DFT results

CdPbP2 (P-4m2) was studied in rSCAN, where its formation energy per atom equals 0.03 eV per atom. C4H9NO2Te (P-1) was studied in r2SCAN+D3(BJ), where its conduction-band effective mass equals 1.70 m_e. LiNbRhIn (F-43m) was studied in PBEsol (remark: doubtful), where its average electronic part of the relative permittivity equals 26.95 and its directionally averaged long-wavelength refractive index equals 5.191. MgZn2Bi2 (P-3m1) was studied in PBEsol, where its N(E) within ~0.2 eV of EF equals 0.229 states/eV per atom, its G_VRH equals 6.81 GPa, its E_Hill equals 19.44 GPa, its elastic stiffness constant C11 equals 61.72 GPa, its elastic stiffness constant C12 equals 43.66 GPa and its elastic stiffness constant C13 equals 29.84 GPa.